With WC, we obtain for the (100) surface of La2Sb (I4/mmm) (4.6 Å film) a mean density of states in a window of roughly ±0.2 eV centred on EF of 1.859 states/eV per atom.
With DFT-r2SCAN, we obtain for the (10-11) surface plane of Rh-Co compound RhCo4 (R-3m) (4.4 Å thick layer) a mean density of states in a window of roughly ±0.2 eV centred on EF of 0.860 states/eV per atom, a spin polarisation in the vicinity of the Fermi level of -62.60 % and a largest local spin magnetic moment μ_spin of 2.148 μ_B.
Calculations on the (1 1 0) surface plane of strontium phosphide (Sr2P) (Fd-3m) (11.0 Å thick layer) with r²SCAN+SOC yield a mean density of states in a window of roughly ±0.2 eV centred on EF of 0.347 states/eV per atom.
With DFT-r2SCAN, we obtain for magnesium zirconium nitride (MgZr2N) (R3m) a mean density of states in a window of roughly ±0.2 eV centred on EF of 0.569 states/eV per atom and an average Fermi velocity of 3.623 10⁵ m/s.
Calculations on the (010) surface of Ba3Ag5 (Cmcm) (11.6 Å film) with DFT-r2SCAN (remark: doubtful) yield a mean density of states in a window of roughly ±0.2 eV centred on EF of 0.501 states/eV per atom.
Calculations on the (0 0 1) surface plane of Rh-Pt-Al compound RhPt8Al2 (C2/m) (11.8 Å thick layer) with WC yield a mean density of states in a window of roughly ±0.2 eV centred on EF of 0.863 states/eV per atom.
With DFT-HSE06, we obtain for the (10-10) surface plane of Zr-Pd-Au-Zn compound Zr3PdAu2Zn3 (P-62m) (19.3 Å thick layer) a mean density of states in a window of roughly ±0.2 eV centred on EF of 0.575 states/eV per atom.
Calculations on Y3CoTe (P21/m) with DFT (LDA) yield a mean density of states in a window of roughly ±0.2 eV centred on EF of 0.801 states/eV per atom.